First-principles data

| Compound | Symmetry | System | Functional | Atomic volume [Å³/atom] |
|---|---|---|---|---|
| trigonal ScHf₃C₂Te₂ | P3m1 | - | MACE-MPA-0 (machine-learned potential) | 17.6 |
| rhombohedral Zr₂PtNiGe₂ | R3m | - | MACE-MPA-0 (machine-learned potential) | 18.5 |
| Mn4Co8SnPb3 | Pm-3m | +0.8% uniaxial strain along [001] | DFT-PBEsol | 13.4 |
| monoclinic AgAu₄PdSn₂ | Pm | 67% unlike-species pairs, Pm ordering | DFT (r2SCAN) | 18.8 |
| tetragonal Mg₂ScPd₃ | P4/mmm | - | DFT (r2SCAN) | 16.5 |
| WRu5Si4 | P4/mmm | - | MS-B86bl | 12.8 |
| CI3F3Si | C2/m | - | r²SCAN+D3(BJ)+SOC | 29.4 |
| trigonal Zr₃Pt₂NiGe₃ | P3m1 | - | r²SCAN-L | 18.9 |
| B2 W₀.₅Mo₀.₅ | - | +1% (001) biaxial strain | DFT (LDA) | 15.4 |
| HfZrTi2Ni2Ru2 | P-4m2 | - | hybrid DFT (HSE06) | 15.3 |
| tetragonal Ni₅PdIn₂ | I4/mmm | - | DFT-PBEsol | 13.1 |
| monoclinic C₅RuSe₅ | C2/c | under 4 GPa | r²SCAN+rVV10+SOC | 20.2 |